Relaxed structures from a DFT study of interstitial H in amorphous In-Al oxide (In:Al = 2:1)

They can include metastable forms and reference structures, such as a clean host or a free molecule. Learned potentials proposed many of the starting structures, and made any amorphous part.

A periodic cell (Al20HIn40O90, charge +1), relaxed in r2SCAN:
151
Lattice="12.4821 0 0 0 12.4821 0 0 0 12.4821" pbc="T T T"
Al 12.463 0.969 0.031
O 4.926 6.797 0.176
In 10.254 11.516 0.281
O 3.138 8.556 0.447
O 8.108 11.601 0.416
In 0.649 4.163 0.491
O 0.52 9.053 0.553
O 5.668 9.729 0.617
In 4.68 11.669 0.561
O 5.098 3.955 0.708
O 7.406 5.656 0.727
O 11.997 2.41 0.912
O 10.359 7.448 0.89
In 1.643 10.747 0.865
O 7.511 2.255 0.986
Al 5.778 2.385 1.029
O 2.344 3.069 1.124
Al 11.317 8.94 1.065
O 12.441 12.018 1.065
O 9.902 0.922 1.294
In 8.283 7.434 1.277
In 8.655 4.164 1.43
O 12.367 5.443 1.848
O 3.311 11.137 2
In 7.977 0.438 2.121
In 3.519 7.242 2.054
O 10.713 10.377 2.087
Al 11.073 6.522 2.344
Al 11.114 2.038 2.397
O 4.996 1.899 2.515
In 3.803 3.657 2.544
O 8.049 9.051 2.475
O 6.022 11.855 2.541
O 9.456 5.734 2.626
O 2.753 5.451 2.713
O 11.929 8.094 2.677
O 9.648 2.977 2.822
O 5.428 7.551 2.874
In 6.114 9.621 2.948
Al 11.819 11.465 3.131
O 0.899 10.55 3.195
O 11.618 0.693 3.429
O 5.813 4.525 3.474
Al 0.767 8.812 3.549
O 12.147 3.211 3.609
O 2.493 8.378 3.649
In 0.888 4.924 3.668
Al 5.496 0.615 3.774
In 9.346 9.967 3.827
O 8.668 11.932 3.763
O 7.046 1.722 3.978
Al 5.76 6.23 3.985
In 2.985 10.896 3.989
O 11.496 6.023 4.204
O 3.8 0.314 4.286
In 10.145 4.354 4.342
O 3.041 3.043 4.499
Al 6.741 3.385 4.495
O 4.784 9.871 4.676
O 11.096 10.789 4.706
O 7.202 6.456 4.904
O 9.751 8.112 4.898
O 7.389 9.327 4.962
Al 2.912 1.456 5.24
In 12.051 1.838 5.226
O 8.259 3.957 5.241
O 4.445 6.348 5.164
O 0.167 8.489 5.188
Al 11.273 7.39 5.278
In 8.353 0.574 5.455
O 1.694 5.302 5.513
Al 8.121 7.817 5.451
O 6.124 0.033 5.551
O 1.323 0.77 5.587
In 3.69 8.233 5.626
In 3.702 4.532 5.83
O 2.307 10.323 5.929
O 5.734 3.476 5.996
O 11.068 3.593 6.103
O 10.442 0.94 6.235
In 6.36 10.558 6.234
Al 0.998 9.27 6.505
In 7.236 5.159 6.722
O 8.56 11.251 6.686
In 10.734 11.354 6.676
O 3.629 1.222 6.882
O 11.399 6.753 6.904
O 8.2 7.294 7.126
O 1.889 7.865 7.134
In 5.811 1.586 7.169
In 0.848 5.958 7.201
O 7.96 1.597 7.265
In 1.991 11.993 7.301
In 9.654 2.826 7.426
O 4.551 8.569 7.525
O 0.106 10.426 7.471
O 3.207 4.161 7.753
O 5.802 5.933 7.998
O 8.573 4.52 8.195
O 6.683 9.881 8.21
In 9.895 6.775 8.349
O 1.198 1.077 8.472
In 6.511 7.811 8.529
In 2.943 2.297 8.637
O 6.105 12.387 8.567
In 8.227 11.709 8.735
O 10.438 11.805 8.734
O 0.572 5.026 8.945
O 5.327 2.644 8.973
In 3.092 8.113 8.967
O 2.978 11.053 8.956
O 10.934 2.663 9.129
O 10.57 8.619 9.146
In 4.693 4.742 9.306
In 11.843 0.743 9.443
In 5.01 10.64 9.36
In 12.124 9.851 9.598
O 3.075 6.174 9.675
Al 11.665 4.181 9.755
O 8.177 7.113 9.779
O 10.449 5.441 9.875
O 1.285 8.549 9.957
O 3.536 0.89 10.138
O 0.522 11.547 10.204
In 5.712 1.06 10.326
Al 1.797 4.986 10.303
In 8.337 5.022 10.297
O 3.029 3.663 10.392
O 4.8 8.709 10.355
O 8.209 10.552 10.448
Al 2.236 12.086 10.442
O 7.941 0.927 10.641
In 9.245 8.751 10.731
O 6.266 4.897 10.776
O 0.349 3.735 10.976
H 7.881 0.124 11.21
O 5.832 11.453 11.194
O 11.021 0.689 11.414
O 1.421 0.977 11.565
In 1.532 7.769 11.829
O 2.966 11.207 11.802
In 9.353 1.887 11.93
In 3.054 2.211 11.887
O 9.239 3.892 11.878
O 1.571 5.781 11.894
O 10.771 9.715 11.887
Al 7.17 10.372 11.977
Al 4.767 8.461 12.143
O 7.75 8.658 12.143
O 4.995 1.3 12.36
Al 5.847 5.358 12.431

A periodic cell (Al20HIn40O90, charge +1), relaxed in HSE06:
151
Lattice="12.4821 0 0 0 12.4821 0 0 0 12.4821" pbc="T T T"
O 4.951 6.798 0.191
In 10.284 11.53 0.314
O 8.124 11.6 0.408
In 0.655 4.178 0.472
O 3.142 8.527 0.462
O 0.513 9.075 0.535
In 4.643 11.658 0.548
O 5.653 9.732 0.627
O 5.126 3.958 0.724
O 7.417 5.669 0.765
In 1.603 10.79 0.835
O 12.005 2.424 0.904
O 10.36 7.447 0.919
O 7.511 2.242 1.006
Al 5.779 2.379 1.045
O 12.42 12.036 0.998
O 2.358 3.098 1.099
Al 11.316 8.944 1.082
O 9.896 0.923 1.294
In 8.292 7.456 1.25
In 8.677 4.173 1.417
O 12.382 5.435 1.848
O 3.265 11.154 1.982
In 7.966 0.418 2.114
In 3.521 7.233 2.068
O 10.721 10.377 2.126
Al 11.087 6.512 2.348
Al 11.13 2.032 2.387
O 4.993 1.905 2.53
In 3.804 3.661 2.539
O 8.024 9.032 2.485
O 6.01 11.847 2.55
O 9.485 5.709 2.629
O 2.75 5.449 2.722
O 11.957 8.082 2.668
O 9.67 2.982 2.796
O 5.403 7.548 2.908
In 6.1 9.611 2.944
O 0.882 10.563 3.212
Al 11.789 11.44 3.208
O 11.627 0.679 3.421
O 5.789 4.524 3.496
Al 0.775 8.822 3.544
O 12.167 3.196 3.6
In 0.885 4.915 3.67
O 2.497 8.393 3.655
Al 5.49 0.611 3.78
In 9.317 9.96 3.828
O 8.654 11.925 3.759
O 7.039 1.713 3.989
Al 5.739 6.221 4.01
In 2.991 10.89 3.971
O 11.506 6.017 4.207
O 3.789 0.307 4.293
In 10.132 4.35 4.321
O 3.065 3.041 4.498
Al 6.725 3.377 4.497
O 4.781 9.866 4.671
O 11.055 10.775 4.745
O 7.167 6.457 4.944
O 9.742 8.096 4.865
O 7.395 9.318 4.976
Al 2.919 1.464 5.245
In 12.039 1.841 5.209
O 8.244 3.97 5.211
O 4.413 6.333 5.175
O 0.164 8.499 5.176
Al 11.271 7.4 5.256
In 8.342 0.565 5.447
Al 8.123 7.803 5.45
O 1.67 5.252 5.532
O 6.117 0.027 5.564
O 1.321 0.831 5.636
In 3.697 8.229 5.619
In 3.691 4.518 5.837
O 2.295 10.355 5.918
O 5.742 3.46 6.009
O 11.029 3.573 6.066
O 10.43 0.933 6.193
In 6.377 10.562 6.227
Al 0.997 9.288 6.486
In 7.241 5.127 6.724
O 8.543 11.253 6.7
In 10.712 11.371 6.693
O 3.64 1.213 6.886
O 11.395 6.787 6.892
O 8.238 7.292 7.125
O 1.877 7.882 7.123
In 5.827 1.586 7.186
In 0.829 5.994 7.178
O 7.97 1.578 7.256
In 2.051 12.01 7.285
In 9.661 2.805 7.421
O 4.541 8.498 7.513
O 0.084 10.413 7.464
O 3.263 4.126 7.759
O 5.853 5.917 8.029
O 8.529 4.439 8.199
O 6.623 9.869 8.19
In 9.924 6.83 8.36
In 6.542 7.804 8.494
O 1.274 0.989 8.576
O 6.11 12.39 8.592
In 2.972 2.288 8.651
In 8.216 11.753 8.734
O 10.405 11.877 8.71
O 0.598 5.042 8.914
O 2.996 11.077 8.948
O 5.349 2.631 8.992
In 3.119 8.065 8.962
O 11.008 2.659 9.059
O 10.611 8.634 9.197
In 4.718 4.728 9.314
In 5.006 10.641 9.385
In 11.849 0.732 9.45
In 12.214 9.813 9.555
Al 11.691 4.185 9.706
O 3.107 6.144 9.666
O 10.447 5.417 9.804
O 8.21 7.132 9.768
O 1.333 8.521 9.961
O 3.558 0.902 10.158
O 0.493 11.524 10.234
In 5.712 1.058 10.348
Al 1.808 4.988 10.291
In 8.338 5.018 10.254
O 3.031 3.655 10.393
O 4.769 8.723 10.371
O 8.171 10.561 10.417
Al 2.208 12.128 10.401
O 7.924 0.925 10.668
In 9.242 8.801 10.729
O 6.286 4.91 10.789
O 0.346 3.773 10.96
H 7.883 0.115 11.221
O 5.816 11.453 11.212
O 10.994 0.728 11.398
O 1.396 1.019 11.522
In 1.536 7.779 11.846
O 2.926 11.254 11.791
In 3.05 2.207 11.884
O 9.201 3.883 11.858
O 1.568 5.8 11.872
In 9.321 1.884 11.951
O 10.714 9.714 11.953
Al 7.165 10.384 11.977
O 7.743 8.672 12.13
Al 4.766 8.453 12.151
O 4.987 1.298 12.378
Al 5.872 5.361 12.446
Al 12.444 0.999 12.475

A periodic cell (Al20HIn40O90, charge +1), relaxed in r2SCAN:
151
Lattice="12.4821 0 0 0 12.4821 0 0 0 12.4821" pbc="T T T"
Al 12.416 0.982 0.032
O 4.991 6.822 0.2
In 10.328 11.526 0.324
O 8.184 11.774 0.366
In 0.672 4.128 0.527
O 3.086 8.508 0.512
O 0.461 9.073 0.47
O 7.527 5.7 0.57
In 4.711 11.641 0.595
O 5.161 3.978 0.738
O 5.498 9.682 0.812
In 1.64 10.714 0.88
O 7.505 2.231 0.984
Al 5.775 2.374 1.031
O 12.064 2.39 0.98
O 10.271 7.45 0.957
O 12.45 11.998 1.003
O 2.386 3.022 1.107
In 8.175 7.586 1.07
Al 11.287 8.913 1.075
O 9.935 0.927 1.302
In 8.752 4.142 1.358
O 12.347 5.433 1.838
O 3.252 11.252 2.018
In 3.551 7.214 2.103
O 10.72 10.352 2.123
In 8.027 0.479 2.176
Al 11.095 1.993 2.401
Al 11.035 6.492 2.367
O 5.018 1.91 2.538
In 3.817 3.656 2.536
O 8.006 9.032 2.466
O 6.054 11.873 2.539
O 11.966 8.052 2.638
O 2.73 5.425 2.699
O 9.486 5.609 2.662
O 9.609 2.898 2.844
O 5.447 7.513 2.916
In 6.07 9.617 2.934
O 0.881 10.513 3.209
Al 11.796 11.41 3.22
O 11.608 0.646 3.447
O 5.831 4.518 3.49
O 12.127 3.184 3.623
Al 0.77 8.771 3.559
In 0.863 4.902 3.671
O 2.506 8.373 3.674
Al 5.51 0.603 3.775
In 9.319 9.918 3.82
O 8.69 11.902 3.789
O 7.067 1.703 3.998
Al 5.782 6.208 4.026
In 2.986 10.884 3.995
O 11.499 6.003 4.216
O 3.823 0.301 4.301
In 10.13 4.307 4.33
O 3.011 3.042 4.477
Al 6.749 3.37 4.498
O 4.789 9.863 4.695
O 11.064 10.726 4.752
O 9.761 8.068 4.896
O 7.21 6.434 4.965
O 7.428 9.327 5.013
Al 2.89 1.449 5.199
In 12.033 1.802 5.237
O 4.443 6.327 5.177
O 0.163 8.453 5.193
O 8.256 3.911 5.29
Al 11.276 7.345 5.312
In 8.367 0.558 5.464
O 1.314 0.733 5.542
O 1.688 5.322 5.501
Al 8.139 7.799 5.484
O 6.151 0.006 5.56
In 3.698 8.218 5.635
In 3.681 4.516 5.821
O 2.277 10.325 5.938
O 5.716 3.447 5.986
O 11.046 3.544 6.094
O 10.447 0.881 6.281
In 6.401 10.546 6.306
Al 0.979 9.256 6.507
In 10.696 11.294 6.712
O 3.593 1.224 6.847
In 7.26 5.129 6.751
O 8.558 11.297 6.814
O 11.413 6.71 6.936
In 5.753 1.575 7.123
In 0.884 5.926 7.227
O 8.235 7.298 7.163
O 1.874 7.869 7.172
O 7.953 1.568 7.305
In 2.021 12.011 7.273
In 9.666 2.824 7.466
O 4.552 8.524 7.531
O 0.032 10.379 7.478
O 3.141 4.196 7.743
O 5.821 5.913 8.004
O 8.627 4.545 8.227
O 6.651 9.849 8.285
O 1.223 1.112 8.401
In 9.914 6.746 8.386
In 6.54 7.785 8.528
O 5.938 12.383 8.508
In 2.97 2.304 8.626
In 8.101 12.198 8.726
O 10.44 12.094 8.788
O 5.239 2.642 8.912
O 2.939 11.032 8.946
O 0.569 5.089 9.012
In 3.133 8.04 8.99
O 11.014 2.726 9.095
O 10.615 8.67 9.089
In 4.7 4.723 9.303
In 4.97 10.614 9.369
H 10.246 11.502 9.539
In 12.032 0.931 9.591
In 12.295 9.714 9.601
O 3.116 6.123 9.717
Al 11.669 4.223 9.81
O 8.2 7.123 9.825
O 10.457 5.481 9.967
O 1.347 8.423 10.016
O 3.524 0.859 10.144
O 0.512 11.511 10.148
In 5.72 1.099 10.326
O 7.825 1.229 10.275
Al 1.821 4.953 10.332
O 8.49 10.82 10.288
O 3.03 3.618 10.395
In 8.364 4.979 10.368
O 4.705 8.733 10.415
Al 2.235 12.039 10.424
In 9.231 8.851 10.609
O 6.269 4.876 10.764
O 0.356 3.716 11
O 5.861 11.432 11.175
O 10.973 0.706 11.415
O 1.302 1.005 11.431
Al 7.394 10.69 11.721
O 9.252 3.723 11.843
O 2.957 11.232 11.822
In 9.055 1.657 11.859
In 3.019 2.138 11.866
O 1.636 5.714 11.941
In 1.514 7.687 11.918
O 10.686 9.684 11.923
O 7.681 8.937 11.996
Al 4.732 8.489 12.202
O 4.983 1.282 12.37
Al 5.888 5.369 12.42

A periodic cell (Al20HIn40O90, charge +1), relaxed in HSE06:
151
Lattice="12.4821 0 0 0 12.4821 0 0 0 12.4821" pbc="T T T"
Al 12.405 1.002 0.011
O 4.993 6.818 0.208
In 10.34 11.539 0.348
O 8.197 11.762 0.375
In 0.673 4.142 0.502
O 3.066 8.469 0.523
O 0.447 9.096 0.453
O 7.518 5.72 0.632
In 4.686 11.629 0.594
O 5.181 3.977 0.748
O 5.455 9.671 0.832
In 1.61 10.745 0.862
O 7.505 2.218 0.993
Al 5.777 2.368 1.041
O 12.069 2.402 0.97
O 10.269 7.454 0.981
O 12.438 12.014 0.965
O 2.393 3.054 1.082
In 8.184 7.609 1.061
Al 11.28 8.922 1.089
O 9.931 0.932 1.294
In 8.756 4.154 1.352
O 12.365 5.426 1.839
O 3.22 11.25 2.01
In 3.537 7.204 2.114
In 8.02 0.468 2.168
O 10.72 10.357 2.151
Al 11.105 1.992 2.391
Al 11.053 6.485 2.366
O 5.016 1.915 2.547
In 3.818 3.657 2.529
O 7.972 9.016 2.486
O 6.043 11.868 2.542
O 11.988 8.046 2.626
O 2.729 5.419 2.716
O 9.519 5.589 2.658
O 9.623 2.905 2.818
O 5.407 7.507 2.947
In 6.041 9.604 2.926
O 0.867 10.524 3.225
Al 11.773 11.396 3.265
O 11.61 0.638 3.441
O 5.81 4.514 3.509
O 12.139 3.174 3.618
Al 0.773 8.781 3.553
In 0.86 4.895 3.674
O 2.502 8.379 3.685
Al 5.509 0.601 3.776
In 9.29 9.92 3.817
O 8.677 11.907 3.788
O 7.062 1.695 4.008
Al 5.757 6.197 4.045
In 2.99 10.881 3.985
O 11.51 6.001 4.216
O 3.821 0.294 4.307
In 10.127 4.299 4.309
O 3.044 3.038 4.477
Al 6.736 3.362 4.5
O 4.783 9.857 4.689
O 11.026 10.72 4.772
O 9.748 8.056 4.857
O 7.174 6.442 4.994
O 7.439 9.328 5.04
Al 2.905 1.457 5.203
In 12.028 1.802 5.221
O 4.414 6.308 5.19
O 0.156 8.463 5.179
O 8.246 3.927 5.255
Al 11.268 7.358 5.285
In 8.359 0.554 5.465
O 1.658 5.256 5.528
Al 8.14 7.79 5.477
O 6.153 0.004 5.578
O 1.321 0.787 5.576
In 3.709 8.211 5.626
In 3.669 4.502 5.83
O 2.265 10.363 5.932
O 5.731 3.431 6.002
O 11.016 3.524 6.063
O 10.445 0.874 6.258
In 6.426 10.558 6.311
Al 0.979 9.276 6.482
In 7.262 5.101 6.742
In 10.684 11.308 6.717
O 8.554 11.31 6.838
O 3.612 1.219 6.851
O 11.398 6.744 6.918
In 5.771 1.576 7.146
In 0.853 5.973 7.201
O 8.267 7.295 7.155
O 1.86 7.887 7.158
O 7.968 1.562 7.303
In 2.084 12.036 7.263
In 9.676 2.818 7.459
O 4.54 8.448 7.52
O 0.003 10.361 7.457
O 3.214 4.159 7.754
O 5.875 5.892 8.034
O 8.594 4.486 8.219
O 6.593 9.826 8.267
In 9.934 6.796 8.393
O 1.283 1.063 8.466
In 6.569 7.772 8.489
O 5.955 12.381 8.536
In 2.999 2.297 8.643
In 8.108 12.223 8.74
O 10.446 12.104 8.784
O 5.264 2.628 8.94
O 2.962 11.057 8.941
O 11.06 2.716 9.049
O 0.594 5.09 8.971
In 3.149 8.008 8.986
O 10.65 8.67 9.148
In 4.725 4.712 9.313
In 4.972 10.614 9.4
In 12.354 9.711 9.539
H 10.265 11.505 9.524
In 12.045 0.924 9.591
O 3.14 6.102 9.705
Al 11.694 4.223 9.761
O 8.228 7.14 9.812
O 10.457 5.454 9.899
O 1.371 8.417 10.004
O 3.542 0.867 10.165
O 0.507 11.5 10.155
In 5.728 1.091 10.349
O 7.827 1.213 10.306
Al 1.829 4.957 10.313
In 8.363 4.972 10.319
O 8.471 10.813 10.268
O 3.031 3.616 10.4
O 4.663 8.75 10.434
Al 2.228 12.063 10.404
In 9.236 8.872 10.624
O 6.289 4.895 10.779
O 0.354 3.738 10.979
O 5.86 11.427 11.198
O 10.964 0.73 11.402
O 1.294 1.025 11.416
Al 7.405 10.699 11.719
O 9.21 3.739 11.834
O 2.934 11.258 11.822
In 9.059 1.675 11.869
In 3.018 2.139 11.865
O 1.6 5.74 11.905
In 1.494 7.706 11.913
O 7.673 8.944 11.996
O 10.625 9.689 11.987
Al 4.708 8.477 12.212
O 4.976 1.278 12.384
Al 5.904 5.375 12.438

A periodic cell (Al20HIn40O90, charge -1), relaxed in r2SCAN:
151
Lattice="12.4821 0 0 0 12.4821 0 0 0 12.4821" pbc="T T T"
O 5.006 6.787 0.193
In 10.235 11.507 0.291
O 3.19 8.543 0.45
In 0.663 4.16 0.491
In 4.627 11.649 0.519
O 8.1 11.578 0.534
O 0.527 9.023 0.632
O 5.127 3.952 0.723
O 7.481 5.618 0.664
O 5.654 9.755 0.657
In 1.576 10.79 0.789
O 12.021 2.412 0.92
O 10.333 7.435 0.948
O 7.479 2.216 0.966
Al 5.748 2.357 1.033
O 12.389 12.027 1.008
O 2.368 3.063 1.095
Al 11.299 8.935 1.129
In 8.248 7.438 1.245
O 9.876 0.932 1.262
In 8.726 4.099 1.361
O 12.374 5.463 1.831
O 3.217 11.208 1.961
In 3.5 7.273 2.092
O 10.691 10.383 2.147
In 7.969 0.45 2.156
Al 11.085 2.008 2.362
Al 11.059 6.506 2.367
O 4.968 1.91 2.529
In 3.804 3.687 2.528
O 8.008 8.977 2.544
O 9.465 5.657 2.615
O 5.99 11.869 2.554
O 2.727 5.463 2.706
O 11.893 8.096 2.735
O 9.617 2.923 2.835
O 5.415 7.562 2.882
In 6.094 9.655 2.95
Al 11.763 11.443 3.212
O 0.848 10.567 3.252
O 11.592 0.682 3.425
O 5.771 4.567 3.483
O 12.129 3.214 3.568
O 2.463 8.41 3.614
Al 0.738 8.825 3.602
In 0.867 4.924 3.67
Al 5.459 0.611 3.783
O 8.642 11.934 3.796
In 9.302 9.955 3.851
O 7.011 1.752 3.975
Al 5.724 6.263 4.018
In 2.959 10.868 3.958
O 11.481 6.015 4.189
O 3.751 0.311 4.277
In 10.104 4.35 4.323
O 3.044 3.073 4.478
Al 6.7 3.417 4.492
O 4.781 9.896 4.633
O 11.028 10.774 4.753
O 9.726 8.091 4.916
O 7.148 6.506 4.956
O 7.402 9.377 5.056
Al 2.894 1.491 5.215
In 12.021 1.877 5.2
O 8.211 4.02 5.206
O 4.392 6.391 5.174
O 0.161 8.451 5.249
Al 11.248 7.364 5.291
O 6.097 0.041 5.538
In 8.324 0.625 5.45
O 1.619 5.223 5.548
Al 8.101 7.839 5.508
O 1.299 0.863 5.605
In 3.73 8.322 5.668
In 3.659 4.566 5.84
O 2.333 10.232 5.924
O 5.699 3.515 5.994
O 11.026 3.6 6.066
O 10.401 0.991 6.192
In 6.462 10.634 6.384
Al 0.956 9.233 6.629
In 7.231 5.166 6.745
In 10.701 11.438 6.687
O 3.616 1.239 6.847
O 8.52 11.378 6.785
O 11.301 6.588 6.859
O 2.094 7.806 7.046
In 5.79 1.597 7.148
O 7.914 1.728 7.176
In 0.834 6.058 7.206
O 8.209 7.295 7.173
In 2.014 11.994 7.226
O 0.199 10.766 7.297
In 9.669 2.83 7.451
O 4.645 8.675 7.577
O 3.218 4.149 7.765
H 0.066 8.479 7.867
O 5.805 5.962 8.025
O 8.587 4.529 8.205
O 6.799 9.872 8.339
In 9.906 6.769 8.397
O 6.041 12.348 8.475
O 1.328 0.947 8.638
In 6.566 7.814 8.616
In 2.997 2.274 8.652
O 10.427 11.887 8.713
O 2.983 11.045 8.908
In 8.255 11.888 8.894
O 5.292 2.621 8.952
O 11.073 2.656 9.033
O 0.612 5.086 8.953
In 3.188 8.048 8.967
O 10.553 8.618 9.204
In 4.725 4.708 9.306
In 12.293 9.722 9.333
In 5.005 10.605 9.329
In 11.881 0.692 9.472
Al 11.723 4.17 9.73
O 3.147 6.136 9.709
O 10.481 5.397 9.89
O 8.218 7.074 9.851
O 1.454 8.543 10.017
O 3.577 0.863 10.162
O 0.485 11.417 10.212
In 5.781 1.028 10.315
O 7.897 1.124 10.261
Al 1.836 4.982 10.313
In 8.376 4.958 10.325
Al 2.192 12.088 10.334
O 3.047 3.64 10.408
O 4.861 8.674 10.376
O 8.327 10.637 10.545
O 6.289 4.848 10.775
In 9.259 8.789 10.772
O 0.393 3.743 10.968
O 5.827 11.422 11.171
O 10.957 0.696 11.387
O 1.342 0.971 11.493
O 2.918 11.229 11.749
In 9.085 1.686 11.817
O 9.247 3.74 11.837
In 3.026 2.144 11.864
O 1.601 5.78 11.906
In 1.558 7.772 11.882
O 10.716 9.667 12.027
Al 7.2 10.45 11.976
O 7.696 8.688 12.137
Al 4.831 8.445 12.164
O 4.983 1.27 12.367
Al 5.888 5.333 12.425
Al 12.391 0.985 12.467

A periodic cell (Al20HIn40O90, charge -1), relaxed in HSE06:
151
Lattice="12.4821 0 0 0 12.4821 0 0 0 12.4821" pbc="T T T"
O 5.025 6.794 0.185
In 10.263 11.525 0.328
In 0.669 4.17 0.478
O 3.176 8.506 0.476
In 4.602 11.647 0.525
O 8.119 11.584 0.513
O 0.502 9.052 0.585
O 5.151 3.959 0.74
O 7.484 5.643 0.711
O 5.626 9.755 0.674
In 1.554 10.807 0.788
O 12.03 2.42 0.918
O 7.481 2.208 0.984
Al 5.752 2.357 1.045
O 10.321 7.439 0.979
O 12.383 12.038 0.957
O 2.379 3.082 1.074
Al 11.291 8.939 1.137
In 8.243 7.48 1.207
O 9.875 0.935 1.261
In 8.739 4.115 1.359
O 12.385 5.455 1.831
O 3.191 11.203 1.962
In 7.962 0.434 2.144
In 3.491 7.257 2.116
O 10.698 10.382 2.178
Al 11.098 2 2.358
Al 11.071 6.498 2.371
O 4.972 1.911 2.539
In 3.805 3.678 2.528
O 7.976 8.971 2.549
O 9.503 5.626 2.625
O 5.988 11.864 2.556
O 2.724 5.447 2.712
O 11.924 8.086 2.715
O 9.636 2.923 2.816
O 5.393 7.539 2.898
In 6.061 9.637 2.926
O 0.835 10.57 3.277
Al 11.74 11.42 3.28
O 11.603 0.667 3.42
O 5.757 4.553 3.505
O 12.15 3.198 3.566
O 2.453 8.4 3.621
Al 0.739 8.826 3.605
In 0.864 4.918 3.672
Al 5.465 0.604 3.788
O 8.633 11.933 3.789
In 9.271 9.95 3.853
O 7.009 1.739 3.989
Al 5.708 6.245 4.035
In 2.965 10.86 3.959
O 11.499 6.011 4.194
O 3.758 0.296 4.286
In 10.105 4.338 4.306
O 3.074 3.057 4.486
Al 6.693 3.403 4.499
O 4.768 9.863 4.609
O 10.983 10.763 4.788
O 9.719 8.068 4.878
O 7.122 6.497 4.985
O 7.42 9.366 5.074
Al 2.912 1.482 5.228
In 12.029 1.874 5.187
O 8.21 4.016 5.188
O 4.368 6.367 5.178
O 0.145 8.466 5.243
Al 11.244 7.366 5.278
In 8.326 0.622 5.445
Al 8.107 7.818 5.5
O 6.105 0.03 5.555
O 1.308 0.886 5.627
O 1.61 5.183 5.555
In 3.722 8.301 5.67
In 3.657 4.544 5.845
O 2.336 10.242 5.925
O 5.716 3.49 6.011
O 11.011 3.584 6.04
O 10.4 0.99 6.152
In 6.508 10.642 6.381
Al 0.955 9.246 6.614
In 7.247 5.131 6.742
In 10.697 11.461 6.707
O 8.524 11.388 6.809
O 3.633 1.224 6.857
O 11.306 6.615 6.857
O 2.067 7.807 7.033
In 5.807 1.59 7.168
O 7.937 1.696 7.19
In 0.826 6.062 7.181
O 8.243 7.283 7.163
In 2.019 11.994 7.231
O 0.197 10.779 7.286
In 9.685 2.818 7.443
O 4.625 8.551 7.568
O 3.256 4.122 7.766
H 0.063 8.494 7.861
O 5.858 5.916 8.049
O 8.567 4.469 8.205
O 6.713 9.843 8.3
In 9.934 6.824 8.405
O 6.061 12.357 8.514
In 6.573 7.792 8.559
O 1.352 0.936 8.651
In 3.016 2.264 8.655
O 10.415 11.987 8.697
O 0.626 5.099 8.931
O 3.005 11.065 8.906
In 8.265 11.989 8.894
O 5.301 2.611 8.969
O 11.108 2.67 9
In 3.194 8.012 8.969
O 10.585 8.648 9.233
In 4.74 4.693 9.317
In 12.352 9.709 9.319
In 5.009 10.612 9.357
In 11.902 0.713 9.483
Al 11.734 4.189 9.7
O 3.168 6.11 9.703
O 10.476 5.4 9.843
O 8.232 7.098 9.828
O 1.476 8.523 10.019
O 3.583 0.87 10.176
O 0.485 11.418 10.192
In 5.777 1.034 10.339
O 7.884 1.148 10.303
Al 1.84 4.982 10.302
In 8.374 4.964 10.286
Al 2.19 12.105 10.321
O 3.04 3.63 10.403
O 4.809 8.706 10.395
O 8.264 10.652 10.478
In 9.237 8.847 10.741
O 6.308 4.857 10.789
O 0.38 3.774 10.958
O 5.807 11.435 11.198
O 10.948 0.726 11.379
O 1.327 1 11.465
In 9.089 1.708 11.835
O 9.214 3.759 11.832
O 2.891 11.259 11.761
In 3.02 2.145 11.858
O 1.59 5.794 11.886
In 1.554 7.776 11.89
Al 7.199 10.479 11.955
O 7.687 8.723 12.113
O 10.646 9.677 12.066
Al 4.811 8.446 12.173
Al 12.384 1.007 12.447
O 4.97 1.276 12.383
Al 5.909 5.342 12.439
